DFT results

tetragonal MnGe₂ (space group #139) by MS-B86bl → mean density of states in a window of roughly ±0.2 eV centred on E_F 0.264 states/eV per atom, mean Fermi speed 4.664 10⁵ m/s, near-E_F spin polarization 69.59 %, largest local spin magnetic moment μ_spin 1.168 Bohr magnetons
cubic PbIr₇ (space group #225) by DFT (r2SCAN) (remark: doubtful) → mean density of states in a window of roughly ±0.2 eV centred on E_F 0.733 states/eV per atom
orthorhombic Cu₅Ru₂Ni (space group #47) by DFT (LDA) → mean density of states in a window of roughly ±0.2 eV centred on E_F 0.906 states/eV per atom
hexagonal Zn₃Li₂Ce (space group #191) by MS1 → mean density of states in a window of roughly ±0.2 eV centred on E_F 0.665 states/eV per atom, near-E_F spin polarization 20.63 %, largest local spin magnetic moment μ_spin 0.889 Bohr magnetons
tetragonal Au₅Ir₃ (space group #123) by PBEsol+SOC → mean density of states in a window of roughly ±0.2 eV centred on E_F 1.050 states/eV per atom
rhombohedral ZnCo₄Sc₃ (space group #166) by DFT-PBEsol → mean density of states in a window of roughly ±0.2 eV centred on E_F 0.511 states/eV per atom
GaAlNBi (space group P3m1), on the lattice of GaAlNSb by LAK → mean density of states in a window of roughly ±0.2 eV centred on E_F 0.345 states/eV per atom, mean Fermi speed 5.334 10⁵ m/s
EuSi2 (space group I41/amd) by hybrid DFT (HSE06) → mean density of states in a window of roughly ±0.2 eV centred on E_F 0.221 states/eV per atom, near-E_F spin polarization 1.48 %, largest local spin magnetic moment μ_spin 6.847 Bohr magnetons
orthorhombic Cd₄La₃ (space group #71) by r²SCAN+rVV10+SOC (remark: doubtful) → mean density of states in a window of roughly ±0.2 eV centred on E_F 0.915 states/eV per atom
3R-NbS₂, +1% uniaxial deformation along [112̄0] by rev-vdW-DF2 (remark: doubtful: the average over energy may be far from the value at the Fermi level itself, and can even change the other way) → mean density of states in a window of roughly ±0.2 eV centred on E_F 0.944 states/eV per atom
BaLaPd2As2 (space group P-3m1) by MS-PBEl → mean density of states in a window of roughly ±0.2 eV centred on E_F 0.254 states/eV per atom
rocksalt InP (space group #225), +1.6% uniaxial deformation along [110] by PBEsol+SOC → mean density of states in a window of roughly ±0.2 eV centred on E_F 0.547 states/eV per atom, mean Fermi speed 7.281 10⁵ m/s
B2 RuTi (space group #221) by DFT-PBEsol → mean density of states in a window of roughly ±0.2 eV centred on E_F 0.263 states/eV per atom, mean Fermi speed 6.899 10⁵ m/s, modulus of rigidity (Hill average) 117.4 GPa, Young's modulus E in the Hill approximation 302.0 GPa, elastic stiffness constant C11 452.8 GPa, elastic stiffness constant C12 126.6 GPa
trigonal Sn₂WS₂Se₄ (space group #156), at 3 gigapascals by r²SCAN+rVV10 → mean density of states in a window of roughly ±0.2 eV centred on E_F 0.176 states/eV per atom
D019 Co₃W by DFT-PBEsol → mean density of states in a window of roughly ±0.2 eV centred on E_F 0.759 states/eV per atom, near-E_F spin polarization -2.79 %, largest local spin magnetic moment μ_spin 0.315 Bohr magnetons
orthorhombic Sn₃AlZn₄Ca₂ (space group #21) by SG4 (remark: doubtful) → mean density of states in a window of roughly ±0.2 eV centred on E_F 0.235 states/eV per atom
orthorhombic Ga₃Na₄Ge (space group #25) by AM05 → mean density of states in a window of roughly ±0.2 eV centred on E_F 0.525 states/eV per atom
trigonal NiCuRb₂Cl₆ (space group #164) by DFT (r2SCAN) (remark: doubtful) → mean density of states in a window of roughly ±0.2 eV centred on E_F 0.471 states/eV per atom, near-E_F spin polarization -99.99 %
hexagonal close-packed Ru, (0001)-plane biaxial strain: -1.6% by DFT (LDA) → mean density of states in a window of roughly ±0.2 eV centred on E_F 0.725 states/eV per atom, mean Fermi speed 7.507 10⁵ m/s, direction-averaged in-plane stress σ_ip (positive for tension) -13.21 GPa
Ba2Cu3Se2Te2 (space group I4/mmm) by DFT-PBEsol → mean density of states in a window of roughly ±0.2 eV centred on E_F 0.157 states/eV per atom
monoclinic W₂P₃ (space group #12) by DFT-PBEsol → mean density of states in a window of roughly ±0.2 eV centred on E_F 0.328 states/eV per atom
tetragonal RuNiSmGe₂ (space group #119), at 3 gigapascals by DFT-PBEsol → mean density of states in a window of roughly ±0.2 eV centred on E_F 2.000 states/eV per atom, near-E_F spin polarization 78.04 %, largest local spin magnetic moment μ_spin 5.538 Bohr magnetons
In2Ga7 (space group P-31m) by WC (remark: doubtful) → mean density of states in a window of roughly ±0.2 eV centred on E_F 0.333 states/eV per atom
CuAl2-type FeGe₂ by LAK → mean density of states in a window of roughly ±0.2 eV centred on E_F 0.365 states/eV per atom, near-E_F spin polarization 9.76 %, largest local spin magnetic moment μ_spin 2.509 Bohr magnetons; vs measured: ordered moment = 1 μB (for Fe, 4.2 K, approximate)